First-principles data

[r2SCAN on HSE06 geometries] diamond cubic Si, complex of a substitutional As impurity and a substitutional Pt impurity (As_Si–Pt_Si), charge 0, spin 1/2, about Cs symmetry, nucleus: Si with 1 Pt at 2.33 Å and 3 Si at 2.33 to 2.40 Å, 2.33 Å from the atom with the most spin, mean of 2 alike: Voronoi spin population of the atom = 0.152 electrons
[r2SCAN+rVV10] SiH3(NiPr2) on an amorphous SiO2 film surface with [OH] = 4.1 nm⁻², undissociated, 0.69 molecules/nm² (remark: one small patch, and a learned potential made the glass; the surface is metastable, as it has a lower form; at best metastable, as a reacted form is lower in r2SCAN+rVV10): Bader net charge on the adsorbed molecule or its fragments = 0.12 e, shift in the local vacuum level above the surface upon adsorption = -0.58 eV
[DFT-PBEsol] antipolar orthorhombic (Pbca) ZrO2 with Sn on 12.5% of the cation sites, stress-free, one quasi-random Zr28Sn4O64 cell (remark: not checked against measurements): energy referenced to the polar Pca21 structure = -8.0 meV per formula unit
[DFT-r2SCAN] N at the coincidence interface of Ir(111) with Si-terminated 3C-SiC(111), one solute atom per 0.77 nm², matched at 4:3 surface cells, rotated by 30°, SiC strained by 1.9% and 1.9% (remark: this method missed its lab check; an idealized interface, with no sites tried inside the SiC; the conductor would break within itself first): Rice-Wang change in work of separation per solute atom, solute on the Ir fracture surface (negative if embrittling) = -1.37 eV, change in work of separation per area for cleavage that leaves the solute on iridium = -0.29 J/m^2
[one-shot HSE06 on r2SCAN+rVV10 orbitals and geometries] polar o-phase (Pca21) HfO2 (110) film with 8 layers of metal ions and vacuum on both sides, polar c axis, coverage of 1 H2O per 36 Å² on each face (remark: not checked against measurements; sensitive to the arrangement of H): change in ionization potential relative to the bare film (from the bulk VBM, averaged over both surfaces) = 0.28 eV
[r2SCAN ΔSCF on r2SCAN+rVV10 geometries] clean NiAl(110), C atom (bonded to 3 H and C; one of 2 alike) of intact adsorbed HNEt2, θ = 1.08 nm⁻² (remark: not checked against measurements): initial-state part of the C 1s shift (relative to C bonded to 3 H and C in gaseous HNEt2, after adding the adsorbate-free surface's work function) = 1.36 eV
[ωB97M-V//ωB97X-D3(BJ)] fragmentation pathway [RuCl4]⁺ → RuCl3 + [Cl]⁺ (gas phase) (remark: not checked against measurements): D(0 K) = 5.54 eV
[rev-vdW-DF2] R-type 2L-MoS2 in a sliding-induced stacking transition from AbA BcB to AbA CaC, P_⊥ = 8 GPa, sites bottom → top, anions uppercase (remark: not checked against measurements; sensitive to the choice of valence shells): interlayer sliding barrier = 60.77 meV per unit cell, energy barrier per unit area for interlayer sliding = 7.014 meV/Å², maximum interlayer shear stress = 1918 MPa
[PW6B95-D3(BJ)//ωB97X-D3(BJ)] gas-phase oxidative addition Ir(EtCp) + NH3 → IrH(EtCp)(NH2) (remark: the same calculation in ωB97M-V missed its lab check on activation energies; strong spin-orbit coupling is left out): activation enthalpy ΔH‡ at 298 K for the triplet pathway from isolated reactants = -69.1 kJ mol⁻¹
[optB88-vdW//rev-vdW-DF2] O2 adsorbate on Ru(0001) precovered with acetylacetonate (acac) at an areal density of 2.5 nm⁻², 1.59 nm² cell, acac: acetylacetonate (remark: the same calculation in rev-vdW-DF2 missed its lab check on clean surfaces; an adsorbed state may be short-lived): adsorption energy ΔE_ads (exothermic negative) = -2.63 eV
[DFT-r2SCAN] regular hafnium-oxygen bond near the interface of amorphous HfO2 on amorphous InGa3Zn2O8, 3.0 Å into the amorphous HfO2 from interface 1, total charge 0, reaction: among the atoms of Hf-O + HF, a step that breaks O-Hf, O-H, O-Hf, O-Hf, Hf-O, Hf-O and Hf-F and forms Zn-O, O-Hf, O-Hf, O-Hf, O-Hf, O-Hf, O-H, Hf-F, Hf-O, Hf-F and Hf-O (remark: one path at one site in one model; a more direct path may be much lower; may include a change elsewhere in the stack; more than one step, with one saddle converged; only H's modes are counted, with one too many at the saddle; not checked against measurements): ZPE correction to the forward barrier (H) = -0.036 eV, ZPE correction to E_a,fwd with D in place of H = -0.025 eV, zero-point contribution to the barrier of the back reaction with hydrogen = -0.020 eV, zero-point vibrational energy correction to the reverse activation barrier, deuterium isotope = -0.014 eV, zero-point energy contribution to ΔE of reaction, with hydrogen = -0.016 eV, zero-point vibrational energy (ZPVE) correction to the energy of reaction, deuterium case = -0.011 eV
[ωB97M-V//ωB97X-D3(BJ)] gas-phase dissociation CCl3Br⁺ (in loosely held pieces) → CCl2Br⁺ + Cl (remark: not checked against measurements): D(0 K) = 0.87 eV
[transition-state theory on CCSD(T)//PBE0-D3(BJ) with Lindemann falloff] the gas-phase reaction Ta(CH3O)5 → Ta(CH3O)3(HCHO) + CH3OH (remark: the same calculation in ωB97M-V missed its lab check on main-group rates): log10 k(T, p) in s⁻¹ for T = 300 °C, p = 100 Pa, bath gas N2 = -5.3
[harmonic transition-state theory on r2SCAN+rVV10//rev-vdW-DF2] CH2C(O)CHCCHC* → CCHCCHCO* + CH2* on Ir(111) (remark: the same calculation in rev-vdW-DF2 missed its lab check on barriers): log10 k_fwd (s⁻¹) at 200 °C = -0.3, log10 k_fwd (s⁻¹) at 300 °C = 2.1, log10 k_fwd (s⁻¹) at 400 °C = 3.9, log10 of the reverse rate coefficient in s⁻¹ per surface site at 300 °C, for unit coverages of the reacting species = 3.2
[DFT-r2SCAN] a-InGaZnO4 obtained at a quenching rate of 3 K ps⁻¹, O atom (bonded to 1 Ga and 3 Zn; 3.24 Å from the defect) at an O vacancy (charge +2; the missing O was bonded to 2 Ga and 1 Zn; nearest metals Ga at 1.9 Å, Zn at 1.9 Å, Ga at 2.0 Å, Zn at 3.2 Å and Zn at 3.3 Å) (remark: such values missed their lab check; a learned potential made the glass): C_Q (e²qQ/h) of ¹⁷O = -3.59 MHz, quadrupolar asymmetry = 0.63
[transition-state theory on HSE06-D3(BJ)//r2SCAN+rVV10] amorphous Si3N4 with 4.3 NH2 and 4.3 NH per nm², reaction N-H* + Ru(EtCp)2 → N-Ru(EtCp)* + EtCpH (Ru(EtCp)2 = bis(ethylcyclopentadienyl)ruthenium) at a full inhibitor layer of trichloro(propyl)silane (bound by Si(nPr)Cl3 + H* → SiC3H7Cl2* + HCl; 2.6 per nm²), less one molecule per cell,, 1.16 nm² cell, gas at 10 Pa (remark: not checked against measurements; its edge-sharing tetrahedra may be unusually reactive; one patch of a glass that a learned potential made; the slab has a lower form; with estimated vibrations): base-10 logarithm of the per-site net rate in s⁻¹ at 150 °C, assuming no competing reactions = -37.3, base-10 logarithm of the per-site net rate in s⁻¹ at 250 °C, assuming no competing reactions = -30.4, base-10 logarithm of the per-site net rate in s⁻¹ at 350 °C, assuming no competing reactions = -25.7